{"compound": "monoclinic HfO2", "space_group": "P21/c", "system": "Ca on Hf's site next to S on O's site, charge 0, on the O site with 3 Hf at 2.04 to 2.14 Å, atom: O with 1 S at 1.70 Å, 2 Hf at 2.11 to 2.44 Å and 1 Ca at 2.24 Å, 1.7 Å from the defect", "method": "HSE06 ΔSCF on r²SCAN geometries", "remark": "such values missed their lab check", "O 1s core-level shift relative to the same site in the perfect crystal [eV]": 1.72, "O 1s core-level shift with respect to the site-averaged pristine bulk value [eV]": 1.46}